Relaxed structures from a DFT study of Cr on Mg's site in MgZn3Se4 (P-43m)

They can include metastable forms and reference structures, such as a clean host or a free molecule. Learned potentials proposed many of the starting structures, and made any amorphous part.

A periodic cell (CrMg5Se24Zn18, charge +4), relaxed in r2SCAN with forces of up to 0.14 eV/Å left:
48
Lattice="-5.7376 -5.7376 5.7376 -5.7376 5.7376 5.7376 -5.7376 0 -11.4751" pbc="T T T"
Se -7.035 -1.27 -10.169
Se -7.231 1.499 -7.167
Zn -8.503 -2.794 -5.848
Mg -5.763 0.003 -5.671
Zn -8.533 2.805 -5.563
Se -10.171 -4.395 -4.438
Se -7.242 -1.509 -4.253
Se -10.02 1.437 -4.279
Se -12.968 -1.467 -4.242
Zn -2.978 -0.133 -2.945
Zn -11.572 -2.79 -2.772
Zn -8.59 -0.019 -2.847
Zn -11.294 2.815 -2.79
Zn -5.742 2.843 -2.843
Se -7.215 -4.275 -1.519
Se -9.966 -1.534 -1.495
Se -12.892 1.495 -1.496
Se -7.231 1.476 -1.473
Se -4.314 -1.45 -1.446
Se -10.018 4.319 -1.443
Zn -8.608 -2.953 -0.002
Mg -11.392 -0.006 -0.031
Mg -5.821 -0.01 0.024
Zn -8.604 2.854 -0.001
Se -12.898 -1.443 1.443
Se -7.194 4.323 1.437
Se -9.998 -4.277 1.515
Se -7.246 -1.536 1.492
Se -9.978 1.474 1.466
Se -4.319 1.493 1.486
Zn -5.636 -2.788 2.761
Zn -8.619 -0.017 2.841
Zn -11.47 2.837 2.833
Zn -5.901 2.828 2.779
Zn -14.235 -0.131 2.943
Zn -2.956 0.154 2.949
Se -9.971 -1.505 4.248
Se -4.237 -1.475 4.231
Se -7.183 1.445 4.264
Se -7.047 -4.401 4.437
Zn -8.668 2.808 5.559
Cr -5.744 -5.708 5.743
Mg -11.448 0.007 5.666
Mg -5.734 -0.033 5.727
Zn -8.707 -2.79 5.842
Se -9.978 1.501 7.16
Zn -8.508 0.161 8.509
Se -10.183 -1.255 10.172

A periodic cell (CrMg5Se24Zn18, charge +4, atomic moments summing to 3.3 μB), relaxed in r2SCAN:
48
Lattice="-5.7376 -5.7376 5.7376 -5.7376 5.7376 5.7376 -5.7376 0 -11.4751" pbc="T T T"
Zn -8.628 0.069 -8.581
Se -7.24 1.512 -7.174
Zn -8.589 -2.842 -5.823
Mg -5.762 0.01 -5.692
Zn -8.608 2.88 -5.66
Se -10.095 -4.353 -4.374
Se -7.255 -1.516 -4.26
Se -10.001 1.469 -4.259
Se -12.955 -1.451 -4.244
Zn -11.541 -2.875 -2.858
Zn -2.878 -0.074 -2.858
Zn -8.611 -0.005 -2.872
Zn -11.401 2.884 -2.87
Zn -5.739 2.852 -2.846
Se -7.247 -4.283 -1.525
Se -9.992 -1.538 -1.512
Se -4.317 -1.464 -1.469
Se -12.926 1.515 -1.513
Se -7.22 1.46 -1.468
Se -15.828 -1.353 -1.382
Se -10.01 4.293 -1.449
Mg -11.443 -0.002 -0.059
Zn -8.596 -2.897 -0.005
Zn -8.606 2.864 -0.007
Mg -5.769 0 0.05
Se -1.392 -1.359 1.384
Se -7.212 4.29 1.444
Se -9.966 -4.275 1.521
Se -12.897 -1.465 1.467
Se -7.219 -1.535 1.508
Se -9.995 1.458 1.466
Se -4.287 1.521 1.506
Zn -5.652 -2.864 2.843
Zn -14.335 -0.077 2.85
Zn -11.471 2.851 2.837
Zn -8.597 -0.005 2.863
Zn -5.81 2.885 2.865
Se -4.25 -1.444 4.238
Se -9.952 -1.519 4.262
Se -7.211 1.469 4.256
Se -7.106 -4.354 4.358
Zn -8.606 2.882 5.65
Cr -5.742 -5.732 5.74
Mg -11.446 0.006 5.688
Mg -5.735 0.012 5.734
Zn -8.61 -2.854 5.81
Se -9.967 1.506 7.169
Zn -8.579 0.062 8.572

A periodic cell (CrMg5Se24Zn18, charge +2, atomic moments summing to 1.9 μB), relaxed in r2SCAN:
48
Lattice="-5.7376 -5.7376 5.7376 -5.7376 5.7376 5.7376 -5.7376 0 -11.4751" pbc="T T T"
Zn -8.622 0.079 -8.584
Se -7.231 1.499 -7.176
Zn -8.567 -2.836 -5.813
Mg -5.756 0.004 -5.694
Zn -8.594 2.873 -5.651
Se -10.093 -4.345 -4.362
Se -7.241 -1.501 -4.268
Se -10.007 1.456 -4.275
Se -12.966 -1.452 -4.241
Zn -2.907 -0.088 -2.902
Zn -8.598 -0.012 -2.858
Zn -11.382 2.87 -2.861
Zn -5.734 2.85 -2.85
Zn -11.539 -2.84 -2.834
Se -7.223 -4.281 -1.511
Se -9.991 -1.518 -1.497
Se -4.306 -1.459 -1.464
Se -12.917 1.499 -1.508
Se -7.213 1.463 -1.467
Se -15.836 -1.355 -1.374
Se -10.019 4.291 -1.449
Zn -8.601 -2.909 -0.005
Mg -11.437 -0.002 -0.037
Mg -5.773 -0.001 0.031
Zn -8.605 2.856 -0.005
Se -1.378 -1.362 1.376
Se -7.192 4.29 1.441
Se -9.985 -4.278 1.502
Se -12.907 -1.459 1.456
Se -7.216 -1.519 1.492
Se -9.994 1.463 1.46
Se -4.295 1.5 1.504
Zn -5.668 -2.845 2.823
Zn -8.61 -0.012 2.85
Zn -11.475 2.847 2.841
Zn -14.304 -0.087 2.893
Zn -5.826 2.877 2.857
Se -4.245 -1.457 4.237
Se -9.968 -1.5 4.262
Se -7.202 1.459 4.267
Se -7.118 -4.345 4.355
Zn -8.616 2.876 5.642
Cr -5.741 -5.712 5.739
Mg -11.454 0.002 5.689
Mg -5.737 -0.008 5.734
Zn -8.642 -2.837 5.808
Se -9.977 1.498 7.168
Zn -8.589 0.082 8.579

A periodic cell (CrMg5Se24Zn18, atomic moments summing to 3.3 μB), relaxed in r2SCAN with forces of up to 0.11 eV/Å left:
48
Lattice="-5.7376 -5.7376 5.7376 -5.7376 5.7376 5.7376 -5.7376 0 -11.4751" pbc="T T T"
Se -7.234 1.496 -7.194
Zn -8.622 -2.922 -5.738
Mg -5.774 -0.001 -5.742
Zn -8.609 2.934 -5.736
Se -12.911 -1.504 -4.297
Se -7.228 -1.494 -4.278
Se -10.012 1.511 -4.282
Se -9.982 -4.355 -4.248
Zn -11.459 -2.917 -2.885
Zn -8.619 -0.001 -2.893
Zn -2.912 -0.016 -2.918
Zn -11.472 2.93 -2.883
Zn -5.732 2.859 -2.867
Se -7.181 -4.267 -1.452
Se -10.001 -1.486 -1.49
Se -4.295 -1.452 -1.485
Se -15.708 -1.38 -1.503
Se -12.919 1.487 -1.5
Se -7.215 1.458 -1.479
Se -10.002 4.28 -1.447
Zn -8.604 -2.875 -0.003
Mg -11.46 0.004 -0.023
Mg -5.753 0.002 0.018
Zn -8.605 2.859 -0.004
Se -10.029 -4.266 1.444
Se -7.211 4.283 1.442
Se -12.916 -1.452 1.479
Se -7.207 -1.49 1.489
Se -1.5 -1.373 1.495
Se -9.994 1.458 1.472
Se -4.293 1.488 1.491
Zn -5.746 -2.925 2.879
Zn -14.3 -0.02 2.914
Zn -8.59 -0.002 2.886
Zn -2.928 0.022 2.924
Zn -11.477 2.858 2.859
Zn -5.74 2.932 2.874
Se -7.231 -4.354 4.247
Se -9.984 -1.491 4.272
Se -4.296 -1.505 4.288
Se -7.197 1.511 4.275
Zn -8.59 -2.917 5.731
Mg -11.438 0.001 5.737
Mg -5.735 0.017 5.733
Zn -8.599 2.935 5.727
Cr -5.735 5.726 5.734
Se -9.97 1.493 7.187
Zn -8.542 0.014 8.543

A periodic cell (CrMg5Se24Zn18, charge -2, atomic moments summing to 2 μB), relaxed in r2SCAN with forces of up to 0.11 eV/Å left:
48
Lattice="-5.7376 -5.7376 5.7376 -5.7376 5.7376 5.7376 -5.7376 0 -11.4751" pbc="T T T"
Se -7.219 1.45 -7.236
Se -10.067 4.308 -7.134
Cr -11.41 -5.505 -5.794
Mg -5.752 -0.008 -5.77
Zn -8.637 2.869 -5.78
Zn -8.64 -2.929 -5.747
Se -7.207 -1.483 -4.291
Se -10.019 1.474 -4.272
Se -9.981 -4.251 -4.202
Zn -11.466 -2.87 -2.86
Zn -8.605 -0.005 -2.89
Zn -2.888 0.002 -2.906
Zn -11.536 2.906 -2.916
Zn -5.75 2.864 -2.884
Zn -14.386 -0.06 -2.813
Se -4.262 -1.479 -1.476
Se -10.006 -1.443 -1.457
Se -12.953 1.447 -1.478
Se -7.2 1.45 -1.466
Se -10.016 4.244 -1.476
Se -7.173 -4.253 -1.433
Zn -8.602 -2.855 0.002
Mg -11.5 -0.003 0.005
Mg -5.722 -0.016 -0.002
Zn -8.602 2.862 -0.002
Se -1.358 -1.35 1.341
Se -10.039 -4.255 1.428
Se -12.966 -1.475 1.463
Se -7.189 -1.468 1.483
Se -10.006 1.449 1.462
Se -4.255 1.444 1.461
Se -7.19 4.245 1.476
Zn -2.823 -0.06 2.807
Zn -5.734 -2.932 2.902
Zn -14.328 0.003 2.905
Zn -8.599 -0.006 2.88
Zn -11.47 2.862 2.865
Zn -5.682 2.878 2.896
Se -7.266 -4.26 4.246
Se -10.029 -1.456 4.27
Se -4.263 -1.481 4.257
Se -7.204 1.478 4.276
Zn -8.612 -2.874 5.724
Mg -5.734 -0.008 5.731
Mg -11.463 0.007 5.778
Zn -8.569 2.913 5.774
Se -7.205 -1.478 7.204
Se -9.976 1.459 7.228

A periodic cell (CrMg5Se24Zn18, charge -2, atomic moments summing to 3.3 μB), relaxed in r2SCAN:
48
Lattice="-5.7376 -5.7376 5.7376 -5.7376 5.7376 5.7376 -5.7376 0 -11.4751" pbc="T T T"
Se -10.009 -1.464 -7.199
Se -7.203 1.444 -7.235
Se -10.024 4.28 -7.184
Mg -5.728 0.002 -5.762
Zn -8.611 2.869 -5.784
Cr -11.465 -5.656 -5.744
Zn -8.61 -2.877 -5.723
Se -9.994 -4.231 -4.253
Se -7.187 -1.461 -4.279
Se -10.007 1.482 -4.274
Zn -11.464 -2.873 -2.876
Zn -8.605 -0.004 -2.881
Zn -2.847 0.031 -2.877
Zn -11.52 2.879 -2.886
Zn -5.751 2.869 -2.882
Se -10.015 -1.452 -1.463
Se -4.245 -1.474 -1.471
Se -12.959 1.448 -1.465
Se -7.2 1.457 -1.468
Se -10.014 4.252 -1.481
Se -7.191 -4.258 -1.449
Zn -8.608 -2.865 0.001
Mg -11.495 -0.004 0.01
Mg -5.718 -0.008 -0.014
Zn -8.603 2.861 -0.004
Se -10.023 -4.257 1.45
Se -12.971 -1.468 1.462
Se -7.198 -1.45 1.462
Se -4.252 1.442 1.458
Se -10.011 1.46 1.464
Se -7.196 4.253 1.472
Zn -2.842 -0.053 2.833
Zn -5.747 -2.872 2.875
Zn -14.361 0.03 2.87
Zn -8.608 -0.003 2.877
Zn -11.466 2.864 2.877
Zn -5.689 2.88 2.868
Se -7.215 -4.231 4.253
Se -10.022 -1.46 4.275
Se -7.199 1.482 4.262
Zn -8.601 -2.877 5.721
Mg -5.736 0.014 5.734
Mg -11.478 0.002 5.759
Zn -8.594 2.868 5.768
Se -7.197 -1.464 7.196
Se -10.006 1.452 7.228
Se -7.183 4.281 7.169
Zn -8.628 -0.048 8.629

A periodic cell (CrMg5Se24Zn18, charge -1, atomic moments summing to 3.9 μB), relaxed in r2SCAN:
48
Lattice="-5.7376 -5.7376 5.7376 -5.7376 5.7376 5.7376 -5.7376 0 -11.4751" pbc="T T T"
Se -10.009 -1.464 -7.202
Se -7.201 1.461 -7.222
Se -10.007 4.264 -7.204
Mg -5.732 0.005 -5.756
Zn -8.616 2.871 -5.774
Zn -8.624 -2.88 -5.723
Se -9.994 -4.257 -4.262
Se -7.192 -1.456 -4.271
Se -10.003 1.472 -4.269
Zn -11.46 -2.886 -2.892
Zn -5.737 -2.861 -2.863
Zn -8.607 -0.003 -2.878
Zn -2.847 0.018 -2.859
Zn -11.506 2.876 -2.887
Zn -14.361 -0.03 -2.849
Se -7.2 -4.262 -1.462
Se -10.008 -1.455 -1.466
Se -4.262 -1.469 -1.471
Se -12.952 1.467 -1.464
Se -7.199 1.471 -1.478
Se -10 4.264 -1.478
Zn -8.605 -2.857 -0.005
Mg -11.485 0.009 0
Mg -5.726 0.006 -0.005
Zn -8.603 2.869 -0.008
Se -10.005 -4.263 1.456
Se -12.946 -1.47 1.463
Se -7.205 -1.456 1.46
Se -10.007 1.474 1.469
Se -4.261 1.466 1.462
Se -7.208 4.263 1.467
Zn -14.354 0.02 2.848
Zn -2.849 -0.033 2.842
Zn -11.47 -2.862 2.854
Zn -5.75 -2.88 2.888
Zn -8.604 -0.002 2.871
Zn -5.706 2.879 2.881
Se -7.217 -4.253 4.255
Se -10.019 -1.456 4.265
Se -7.208 1.473 4.264
Cr -5.736 -5.715 5.731
Zn -8.592 -2.882 5.717
Mg -5.739 0.003 5.737
Mg -11.477 0.007 5.752
Zn -8.594 2.87 5.767
Se -7.204 -1.468 7.2
Se -10.011 1.463 7.218
Se -7.202 4.264 7.197

A periodic cell (CrMg5Se24Zn18, charge +1, atomic moments summing to 2.6 μB), relaxed in r2SCAN with forces of up to 0.13 eV/Å left:
48
Lattice="-5.7376 -5.7376 5.7376 -5.7376 5.7376 5.7376 -5.7376 0 -11.4751" pbc="T T T"
Se -7.212 1.479 -7.192
Zn -8.602 -2.886 -5.788
Mg -5.742 0 -5.71
Zn -8.562 2.892 -5.709
Se -10.084 -4.361 -4.371
Se -12.925 -1.473 -4.283
Se -7.24 -1.499 -4.288
Se -9.995 1.498 -4.288
Zn -11.5 -2.899 -2.887
Zn -8.607 -0.007 -2.879
Zn -2.894 -0.041 -2.855
Zn -14.268 0.062 -2.937
Zn -11.421 2.92 -2.893
Zn -5.729 2.857 -2.85
Se -7.227 -4.272 -1.502
Se -10.001 -1.51 -1.512
Se -4.319 -1.456 -1.464
Se -15.691 -1.373 -1.488
Se -12.903 1.511 -1.517
Se -7.215 1.461 -1.469
Se -9.997 4.296 -1.464
Zn -8.608 -2.878 -0.004
Mg -11.439 0.006 -0.047
Mg -5.776 0 0.042
Zn -8.603 2.862 -0.002
Se -9.987 -4.272 1.496
Se -12.894 -1.454 1.458
Se -7.213 -1.516 1.51
Se -1.503 -1.351 1.481
Se -9.994 1.463 1.465
Se -4.305 1.503 1.501
Se -7.211 4.296 1.463
Zn -14.32 -0.043 2.85
Zn -11.484 2.856 2.844
Zn -5.71 -2.902 2.882
Zn -8.605 -0.006 2.875
Zn -2.944 0.059 2.932
Zn -5.776 2.912 2.877
Se -9.98 -1.492 4.283
Se -4.288 -1.475 4.28
Se -7.212 1.502 4.279
Se -7.14 -4.355 4.371
Mg -11.47 0.008 5.71
Mg -5.738 0.024 5.735
Zn -8.628 2.911 5.7
Cr -5.734 5.621 5.724
Zn -8.613 -2.877 5.779
Se -9.988 1.491 7.183

A periodic cell (CrMg5Se24Zn18, charge +3, atomic moments summing to 1.2 μB), relaxed in r2SCAN with forces of up to 0.13 eV/Å left:
48
Lattice="-5.7376 -5.7376 5.7376 -5.7376 5.7376 5.7376 -5.7376 0 -11.4751" pbc="T T T"
Se -7.232 1.514 -7.188
Zn -8.566 -2.839 -5.825
Mg -5.755 0.001 -5.706
Zn -8.569 2.851 -5.637
Se -10.099 -4.343 -4.377
Se -7.234 -1.511 -4.276
Se -10.003 1.446 -4.288
Zn -11.534 -2.847 -2.857
Zn -2.894 -0.073 -2.897
Zn -8.599 -0.025 -2.879
Zn -14.303 0.103 -2.906
Zn -5.733 2.85 -2.862
Zn -11.363 2.856 -2.874
Se -7.219 -4.287 -1.523
Se -9.983 -1.53 -1.509
Se -4.295 -1.453 -1.47
Se -12.903 1.516 -1.512
Se -7.223 1.463 -1.487
Se -10.01 4.297 -1.468
Zn -8.594 -2.918 -0.013
Mg -11.423 -0.005 -0.044
Mg -5.781 -0.007 0.028
Zn -8.602 2.856 -0.015
Se -1.372 -1.348 1.373
Se -7.199 4.295 1.443
Se -9.98 -4.281 1.5
Se -7.215 -1.534 1.493
Se -12.908 -1.45 1.453
Se -9.975 1.463 1.464
Se -4.303 1.516 1.499
Zn -5.664 -2.852 2.841
Zn -11.469 2.844 2.839
Zn -14.313 -0.067 2.872
Zn -8.597 -0.023 2.853
Zn -2.895 0.092 2.884
Zn -5.84 2.868 2.854
Se -4.231 -1.451 4.226
Se -9.965 -1.506 4.257
Se -7.193 1.444 4.266
Se -7.11 -4.343 4.362
Zn -8.633 2.838 5.611
Cr -5.74 -5.722 5.733
Mg -11.449 -0.001 5.688
Mg -5.732 -0.026 5.73
Zn -8.642 -2.838 5.809
Se -7.237 -1.447 7.233
Se -9.973 1.513 7.169
Se -10.101 -1.333 10.09

A periodic cell (CrMg5Se24Zn18, charge +3, atomic moments summing to 2.6 μB), relaxed in r2SCAN:
48
Lattice="-5.7376 -5.7376 5.7376 -5.7376 5.7376 5.7376 -5.7376 0 -11.4751" pbc="T T T"
Zn -8.619 0.076 -8.584
Se -7.231 1.509 -7.177
Zn -8.579 -2.842 -5.815
Mg -5.756 0.005 -5.696
Zn -8.596 2.873 -5.653
Se -10.097 -4.347 -4.365
Se -7.252 -1.515 -4.262
Se -10.009 1.461 -4.272
Se -12.962 -1.443 -4.245
Zn -11.542 -2.848 -2.85
Zn -2.895 -0.075 -2.883
Zn -8.606 -0.005 -2.874
Zn -11.392 2.875 -2.868
Zn -5.727 2.853 -2.848
Se -7.232 -4.288 -1.512
Se -9.992 -1.522 -1.503
Se -4.31 -1.461 -1.464
Se -12.925 1.509 -1.512
Se -7.221 1.453 -1.47
Se -10.016 4.29 -1.453
Se -15.831 -1.357 -1.379
Zn -8.601 -2.897 -0.013
Mg -11.443 0 -0.048
Mg -5.77 -0.001 0.041
Zn -8.607 2.861 -0.013
Se -1.383 -1.354 1.379
Se -9.98 -4.282 1.509
Se -12.908 -1.469 1.462
Se -7.222 -1.53 1.508
Se -9.993 1.453 1.467
Se -4.289 1.511 1.505
Se -7.205 4.282 1.451
Zn -5.662 -2.855 2.836
Zn -11.47 2.85 2.844
Zn -14.313 -0.077 2.872
Zn -8.602 -0.007 2.862
Zn -5.819 2.877 2.859
Se -4.242 -1.45 4.234
Se -9.965 -1.509 4.268
Se -7.204 1.462 4.266
Se -7.112 -4.347 4.357
Zn -8.608 2.88 5.643
Cr -5.74 -5.719 5.737
Mg -11.451 0.003 5.693
Mg -5.733 -0.002 5.731
Zn -8.624 -2.844 5.81
Se -9.971 1.508 7.169
Zn -8.588 0.07 8.575

A periodic cell (CrMg11Se48Zn36, charge +2, atomic moments summing to 1.9 μB), relaxed in r2SCAN:
96
Lattice="5.7376 11.4751 5.7376 5.7376 5.7376 -11.4751 -5.7376 11.4751 -5.7376" pbc="T T T"
Cr 0.001 17.213 -17.2
Se 1.368 18.598 -15.842
Zn 2.897 11.474 -14.314
Zn 0.07 14.326 -14.322
Zn 2.888 17.155 -14.32
Se 1.463 15.755 -12.928
Mg -0.006 11.481 -11.477
Mg -0.001 17.226 -11.453
Zn 2.858 20.068 -11.474
Zn 2.841 8.643 -11.398
Zn 2.885 14.359 -11.447
Se 4.271 10.038 -10.008
Se 1.467 12.954 -10.008
Se -1.469 15.758 -9.993
Se 4.268 15.777 -9.999
Se 1.465 18.692 -10.001
Se 7.239 18.688 -9.972
Se 4.269 21.466 -10.013
Se 7.206 24.396 -10.004
Zn 2.837 5.824 -8.579
Zn -0.018 8.647 -8.573
Zn 5.662 8.639 -8.584
Zn 2.869 11.513 -8.585
Zn -2.845 11.562 -8.636
Zn 0.032 14.382 -8.608
Zn 5.718 14.357 -8.619
Zn 2.857 17.229 -8.597
Zn 8.595 17.16 -8.614
Zn 5.725 20.07 -8.598
Zn 2.874 22.943 -8.627
Se 4.265 7.218 -7.187
Se 1.48 10.02 -7.205
Se 7.205 9.98 -7.237
Se -1.451 12.956 -7.209
Se 4.281 12.963 -7.199
Se 1.467 15.768 -7.187
Se 7.191 15.767 -7.197
Se 4.249 18.702 -7.192
Se 1.468 21.499 -7.221
Se 7.226 21.459 -7.197
Se 4.273 24.445 -7.24
Se 10.118 18.599 -7.093
Zn 2.899 2.912 -5.754
Mg 5.76 11.482 -5.752
Zn 8.586 14.335 -5.812
Zn -2.847 14.376 -5.812
Mg -0.005 5.744 -5.741
Zn -2.851 8.592 -5.663
Zn 2.865 8.644 -5.704
Mg 0.02 11.488 -5.738
Zn 2.863 14.35 -5.74
Mg -0.015 17.222 -5.712
Mg 5.704 17.229 -5.734
Zn 2.834 20.096 -5.742
Se 10.093 15.847 -4.353
Se 1.465 7.216 -4.269
Se -1.456 10.019 -4.271
Se 4.287 10.029 -4.27
Se 1.473 12.954 -4.272
Se 7.242 12.977 -4.286
Se -1.501 15.717 -4.269
Se 4.252 15.762 -4.267
Se 7.175 18.7 -4.263
Se 1.449 18.718 -4.228
Se 4.231 21.496 -4.248
Zn 0.076 2.905 -2.895
Zn 2.889 5.776 -2.866
Zn 0.026 8.622 -2.852
Zn 5.733 8.612 -2.873
Zn 2.876 11.491 -2.88
Zn 0 14.33 -2.879
Zn 5.729 14.358 -2.9
Zn 2.846 17.206 -2.861
Zn -0.075 20.079 -2.881
Se 1.466 4.3 -1.465
Se -1.467 7.235 -1.466
Se 4.275 7.225 -1.455
Se 1.475 10.039 -1.469
Se -1.495 12.942 -1.493
Se 4.28 12.963 -1.487
Se 1.461 15.728 -1.467
Se 7.223 15.758 -1.504
Se -1.47 18.666 -1.468
Se 4.232 18.709 -1.46
Se 1.379 21.591 -1.373
Mg 0.004 5.781 0.005
Zn 2.856 8.62 -0.018
Mg 0.005 11.501 0.006
Mg 5.739 11.49 -0.032
Zn 2.875 14.332 -0.011
Mg -0.002 17.186 -0.001
Se 7.21 12.962 1.439
Se 1.474 7.236 1.475
Se 4.276 10.03 1.457
Se 4.276 15.721 1.49
Zn 2.846 5.736 2.847

A periodic cell (CrMg11Se48Zn36, atomic moments summing to 3.3 μB), relaxed in r2SCAN:
96
Lattice="5.7376 11.4751 5.7376 5.7376 5.7376 -11.4751 -5.7376 11.4751 -5.7376" pbc="T T T"
Se 1.483 18.61 -15.725
Zn 2.852 11.507 -14.358
Zn -0.006 14.421 -14.348
Zn 2.909 17.213 -14.3
Se 1.479 15.764 -12.922
Se 4.279 24.478 -12.931
Cr 5.738 5.756 -11.464
Mg 0.011 11.495 -11.501
Zn 2.868 14.344 -11.466
Mg 0.001 17.23 -11.461
Zn 2.878 20.111 -11.466
Se 4.275 9.982 -10.017
Se 1.475 12.941 -10.003
Se -1.463 15.748 -10.003
Se 4.262 15.755 -10.003
Se 1.473 18.706 -10.006
Se 4.27 21.521 -10.004
Se 7.199 24.482 -10.012
Zn 2.83 5.794 -8.561
Zn -0.011 8.639 -8.608
Zn 5.749 8.579 -8.618
Zn -2.826 11.53 -8.641
Zn 2.877 11.456 -8.614
Zn 8.619 11.51 -8.59
Zn 5.725 14.345 -8.61
Zn 0.021 14.361 -8.604
Zn 2.869 17.234 -8.607
Zn 5.729 20.102 -8.615
Zn 2.87 22.986 -8.605
Se 4.268 7.23 -7.182
Se 1.471 10.012 -7.198
Se 7.213 10.01 -7.222
Se 4.266 12.942 -7.21
Se -1.448 12.967 -7.204
Se 1.474 15.768 -7.201
Se 7.187 15.76 -7.215
Se 9.992 18.615 -7.218
Se 4.264 18.709 -7.209
Se 1.463 21.506 -7.218
Se 7.218 21.487 -7.219
Se 4.275 24.463 -7.218
Zn 8.611 20.057 -5.756
Zn 2.863 2.9 -5.748
Mg -0.026 5.757 -5.724
Zn 2.868 8.625 -5.713
Zn -2.874 8.683 -5.741
Mg 0.013 11.494 -5.734
Mg 5.753 11.488 -5.742
Zn -2.885 14.316 -5.722
Zn 2.87 14.354 -5.744
Zn 8.616 14.416 -5.726
Mg -0.005 17.224 -5.72
Mg 5.728 17.234 -5.741
Zn 2.857 20.111 -5.744
Se 1.471 7.204 -4.26
Se -1.448 10.027 -4.256
Se 4.274 10.031 -4.261
Se 1.469 12.969 -4.263
Se 7.215 12.984 -4.276
Se -1.487 15.748 -4.259
Se 4.257 15.769 -4.273
Se 1.461 18.721 -4.259
Se 7.187 18.705 -4.266
Se 4.278 21.507 -4.292
Se 9.987 15.857 -4.244
Zn 2.86 5.718 -2.859
Zn 0.01 8.609 -2.866
Zn 5.729 8.614 -2.866
Zn 2.869 11.497 -2.866
Zn 0.009 14.373 -2.857
Zn 5.73 14.373 -2.878
Zn 2.871 17.25 -2.866
Zn 0.012 20.154 -2.856
Se 1.457 4.244 -1.461
Se -1.468 7.215 -1.467
Se 4.264 7.203 -1.47
Se 1.473 10.019 -1.474
Se -1.451 12.972 -1.45
Se 4.267 12.972 -1.471
Se 1.471 15.785 -1.466
Se 7.181 15.77 -1.458
Se 4.257 18.725 -1.459
Se 1.488 21.596 -1.481
Mg -0.002 5.733 0
Zn 2.864 8.607 -0.011
Mg -0.001 11.476 0
Mg 5.733 11.495 -0.008
Zn 2.859 14.364 -0.007
Mg 0.003 17.257 0.004
Se 1.464 7.214 1.465
Se 4.259 10.022 1.451
Se 1.451 12.965 1.452
Se 7.208 12.966 1.452
Se 4.255 15.749 1.483
Zn 2.832 11.473 2.834
Zn 5.717 14.318 2.877

A periodic cell (CrMg11Se48Zn36, charge -1, atomic moments summing to 3.9 μB), relaxed in r2SCAN:
96
Lattice="5.7376 11.4751 5.7376 5.7376 5.7376 -11.4751 -5.7376 11.4751 -5.7376" pbc="T T T"
Se 1.47 15.746 -12.948
Cr 5.741 5.747 -11.47
Zn 2.86 14.347 -11.484
Mg 0.002 17.213 -11.487
Zn 2.869 20.091 -11.483
Se 4.269 10.002 -10.008
Se 1.468 12.945 -10.006
Se -1.466 15.746 -10.01
Se 4.272 15.741 -10.011
Se 1.471 18.684 -10.011
Se 4.263 21.491 -10.007
Zn 5.763 8.586 -8.63
Zn 2.872 11.464 -8.615
Zn -0.011 14.336 -8.601
Zn 5.745 14.35 -8.6
Zn 2.871 17.208 -8.614
Zn -0.002 20.075 -8.606
Zn 5.737 20.09 -8.614
Zn 2.862 22.953 -8.602
Zn 5.709 25.84 -8.625
Se 4.274 7.207 -7.211
Se 1.466 10.008 -7.204
Se 7.206 10.018 -7.202
Se -1.473 12.945 -7.202
Se 4.27 12.94 -7.209
Se 1.47 15.742 -7.21
Se 7.211 15.744 -7.206
Se 4.276 18.675 -7.215
Se 1.466 21.472 -7.202
Se 7.2 21.491 -7.213
Se 4.262 24.414 -7.198
Zn 8.625 20.062 -5.769
Zn 2.874 8.598 -5.749
Mg -0.011 11.475 -5.735
Mg 5.738 11.475 -5.732
Zn -2.892 14.324 -5.712
Zn 2.87 14.338 -5.74
Zn 8.627 14.365 -5.711
Mg 0.006 17.213 -5.738
Mg 5.752 17.212 -5.736
Zn 2.88 20.073 -5.737
Mg 5.735 22.949 -5.739
Se 1.47 7.207 -4.27
Se -1.472 10.008 -4.268
Se 4.266 10.004 -4.268
Se -4.264 12.946 -4.265
Se 1.466 12.946 -4.266
Se 7.197 12.94 -4.263
Se 4.273 15.735 -4.272
Se 10.008 15.745 -4.271
Se -1.463 15.755 -4.27
Se 1.475 18.677 -4.279
Se 7.221 18.676 -4.271
Se 4.279 21.474 -4.274
Zn 2.86 5.726 -2.865
Zn -0.009 8.609 -2.877
Zn -2.888 11.499 -2.888
Zn 2.861 11.47 -2.866
Zn 5.739 14.335 -2.858
Zn -0.008 14.353 -2.869
Zn -2.858 17.215 -2.858
Zn 2.873 17.215 -2.875
Zn 8.632 17.18 -2.886
Zn 5.746 20.068 -2.881
Zn 0.028 20.102 -2.848
Zn 2.851 22.917 -2.843
Se 1.467 4.264 -1.469
Se -1.466 7.202 -1.466
Se 4.267 7.203 -1.467
Se 1.465 10.003 -1.466
Se 4.26 12.937 -1.462
Se -1.462 12.951 -1.462
Se 7.201 15.736 -1.459
Se 1.468 15.753 -1.475
Se -1.465 18.69 -1.466
Se 4.278 18.677 -1.476
Se 1.467 21.483 -1.465
Mg 0.003 5.727 0.003
Zn 2.876 8.613 0.008
Mg 0.002 11.483 0.002
Mg 5.74 11.474 0.014
Zn 8.595 14.331 0.008
Zn 2.862 14.353 0
Mg 0.001 17.227 0.001
Mg 5.737 17.211 -0.002
Zn 2.85 20.102 -0.028
Se 1.47 7.205 1.469
Se 4.27 10.007 1.474
Se 1.465 12.95 1.465
Se 7.205 12.939 1.482
Se 4.263 15.753 1.462
Se 1.466 18.692 1.466
Zn 2.893 11.5 2.893
Zn 5.707 14.324 2.887
Zn 2.858 17.215 2.858
Se 4.27 12.944 4.27
